optB88-vdW//rev-vdW-DF2 predicts that the C2H5* → CH3CH* + H* step on the Si-terminated PtSi(011) slab (axes b < a < c) (remark: not checked against measurements) has a reaction energy (each species adsorbed separately) of 0.83 eV. RPBE on r2SCAN+rVV10 geometries predicts that V adatom on porous free-standing graphene lacking one six-atom ring, with 6 in-plane N atoms taking the place of the rim atoms (remark: the same calculation in r2SCAN+rVV10 missed its lab check) has a binding energy (at its deepest site, against the free atom, positive if bound) of 5.40 eV and an energy relative to an adatom on the pristine sheet (at its deepest site) of -4.74 eV. transition-state theory on ωB97M(2)//ωB97M-V gives the gas-phase reaction BH2(iBu) → BH3 + Me2C=CH2 (remark: not checked against measurements; the saddle lies below the separated products) a log10 of the high-pressure rate constant in s⁻¹ (200 °C) of 3.7, a log10 of the high-pressure rate constant in s⁻¹ (300 °C) of 6.0 and a log10 of the high-pressure rate constant in s⁻¹ (400 °C) of 7.1. harmonic transition-state theory on RPBE//rev-vdW-DF2 gives the reaction SiH3N(CH3)2* → SiH2N(CH3)2* + H* on Si/Ti-terminated C54-TiSi2(131) (axes a < b < c) a log10 of the forward rate constant in s⁻¹ (200 °C) of 13.0, a log10 of the forward rate constant in s⁻¹ (300 °C) of 13.1, a log10 of the forward rate constant in s⁻¹ (400 °C) of 13.1, a log10 of the backward rate constant in s⁻¹ (300 °C, per site at unit coverages) of 7.3 and a log10 of the reaction probability per collision from the gas (300 °C) of -0.3. harmonic transition-state theory on r2SCAN+rVV10//rev-vdW-DF2 gives the reaction CH3CN* → CH2CN* + H* on Co(0001) (remark: the same calculation in rev-vdW-DF2 missed its lab check on barriers) a log10 of the forward rate constant in s⁻¹ (200 °C) of 2.9, a log10 of the forward rate constant in s⁻¹ (300 °C) of 4.7, a log10 of the forward rate constant in s⁻¹ (400 °C) of 5.9, a log10 of the backward rate constant in s⁻¹ (300 °C, per site at unit coverages) of 7.3 and a log10 of the reaction probability per collision from the gas (300 °C) of 0.0. r2SCAN-D4//ωB97X-D3(BJ) gives the gas-phase dissociative electron attachment e⁻ + GeMeI2 → GeMeI + I⁻ (remark: not checked against measurements) a thermochemical threshold energy at 0 K of -1.32 eV. transition-state theory on ωB97M-V//r2SCAN+rVV10 gives the reaction [C2H3O2]* + MoO2Cl2 → Cl* + [C2H3O2]MoO2Cl at a full inhibitor layer of acetic acid (bound by AcOH + OH* → C2H3O2* + H2O; 3.4 per nm²), less one molecule per cell, on amorphous SiO2 film surface with an areal OH density of 4.1/nm² (1.45 nm² periodic slab, gas held at 10 Pa) (remark: not checked against measurements; one patch of a glass that a learned potential made; the slab has a lower form; with estimated vibrations) a log10 of the rate constant of the reaction from the adsorbed state in s⁻¹ (400 °C) of 1.2. rev-vdW-DF2 gives Co(EtCp) adsorbed on Si-terminated CoSi2(111) precovered with 16.1 Si per nm² (lateral cell area: 1.49 nm²) (remark: this method missed its lab check on clean surfaces) a formation energy (against Co(s), CH4(g) and H2(g)) of 5.37 eV. optB88-vdW//rev-vdW-DF2 gives the reaction CoCp(CO)2(g) + SiHCl3(g) + 3/2 H2(g) → CoSi(s) + CpH(g) + 2 CO(g) + 3 HCl(g) (remark: this method missed its lab check, putting depositions too far uphill) an electronic reaction energy of 3.02 eV, a reaction free energy with each gas at 1 bar (200 °C) of 1.23 eV, a reaction free energy with each gas at 1 bar (300 °C) of 0.87 eV and a reaction free energy with each gas at 1 bar (400 °C) of 0.51 eV. ωB97M-V//PBE0-D3(BJ) predicts that the gas-phase reaction Ru(dmp)2 → Ru(dmp) + dmp (dmp: 3-dimethylaminopropyl) (remark: not checked against measurements; unsure, as CCSD(T) disagrees; a ground state's spin is unsure) has a bond dissociation enthalpy at 298 K of 376.2 kJ/mol, a Gibbs energy of reaction at 298 K and 1 bar of 301 kJ/mol, a Gibbs energy of reaction at 500 K and 1 bar of 250 kJ/mol and a Gibbs energy of reaction at 700 K and 1 bar of 200 kJ/mol. rev-vdW-DF2//r2SCAN+rVV10 predicts that the reaction BuCCH → C6H9* + H* (by C-H scission; BuCCH = 1-hexyne) on bare (111) face of copper (slab cell with a surface area of 0.88 nm²) (remark: not checked against measurements) has a reaction energy (from the separated reactants to the adsorbed products) of -1.04 eV. r2SCAN-D4//PBE0-D3(BJ) gives the gas-phase reaction TiCl3I → TiCl2I + Cl a bond dissociation enthalpy at 298 K of 404.9 kJ/mol. LAK with a full core hole on r2SCAN geometries predicts that an O atom (neighbours Zn at 1.91 Å (which has 4 O), In at 2.06 Å (5 O), In at 2.20 Å (6 O), Zn at 2.26 Å (5 O)) in amorphous In-Ga-Zn-O (In:Ga:Zn = 5:1:6) (melt-quench model no. 2, without defects, 1 eV smearing, energy calibration from the experimental ZnO peak position) (remark: such values missed their lab check; a learned potential made the glass) has an onset of the O K-edge absorption (where the cross-section reaches 0.25 Mb) of 531.28 eV, a centroid of the O K-edge absorption (over 528 to 548 eV) of 538.56 eV, a peak energy of the O K-edge absorption (1st of 3 peaks) of 534.7 eV, a peak energy of the O K-edge absorption (2nd of 3 peaks) of 537.8 eV and a peak energy of the O K-edge absorption (3rd of 3 peaks) of 540.7 eV. binary-encounter-Bethe (BEB) theory on Hartree-Fock orbitals with an ωB97M-V threshold predicts that gaseous GaMe3(NMe3) (name: trimethyl(trimethylamine)gallium) (remark: not checked against measurements) has a total electron-impact ionization cross section at 70 eV of 22.7 Å², a total electron-impact ionization cross section at 100 eV of 22.1 Å², a total electron-impact ionization cross section at 200 eV of 17.7 Å², a total electron-impact ionization cross section at 500 eV of 10.5 Å² and a total electron-impact ionization cross section at 1000 eV of 6.46 Å². rev-vdW-DF2 predicts that the SiCl(a) → Cl(a) + Si(a) dissociation step on the Si-terminated (112) facet of tetragonal WSi2 (remark: this method missed its lab check) has an activation barrier from the adsorbed reactant of 0.32 eV. HSE06 hybrid DFT gives an O vacancy (charge +1; the missing O was bonded to 3 Ga; nearest metals Ga at 1.6 Å, Ga at 2.7 Å, Ga at 2.8 Å, Ga at 3.1 Å and Ga at 3.4 Å) in amorphous gallium-zinc oxide (5:1 Ga:Zn) (remark: not checked against measurements; a learned potential made the glass) an energy relative to the mean of the two neighbouring charge states (positive if this form is never stable) of 0.84 eV.